DFT results

crystal, space group, case, functional, "Q_Bader(As), q = +7 [e]"
c-indium oxide, -, As substitutional on O (As_O), DFT (r2SCAN), 2.79
Pb2ZrTiO6, R3m, "As on O's site, on the 9b site with 1 Zr + 1 Ti + 1 Pb neighbours at a mean 2.19 Å", DFT (r2SCAN), 2.11